Computed values

Formula & Space group & Method & Result \\
\hline
Ta3Nb5Mo4 & I4/mmm & HSE03 & density of electronic states g(E) within roughly 0.4 eV on either side of the Fermi level 0.832 states/eV per atom; mixing enthalpy with respect to P4/mmm Ta$_2$Mo and P4/mmm Nb$_2$Mo 0.805 meV atom⁻¹ \\
GaAlBNAs$_2$ & #8 & PBEsol & density of electronic states g(E) within roughly 0.4 eV on either side of the Fermi level 0.081 states/eV per atom \\